Calculated properties

At the rev-vdW-DF2 level, COOH on Mo(321) with preadsorbed ethylbenzene (1.2 molecules/nm²) (1.67 nm² cell, PhEt: ethylbenzene) shows a minimum bond length from adsorbed-species oxygen to surface molybdenum of 2.19 Å, a minimum bond length from adsorbed-species carbon to surface molybdenum of 2.12 Å, a longest intra-adsorbate O-C bond length of 1.35 Å and an oxygen–hydrogen bond length in the adsorbate of 0.98 Å.